We ran r2SCAN on SrSnSe2 [#166] and found that its theoretical E_g^dir is 1.367 eV. Experiment gives ZnO (P63mc) a band gap of 3.2 eV (bulk). We ran TPSS on B1 zinc oxide and found that its theoretical E_g^dir is 2.154 eV.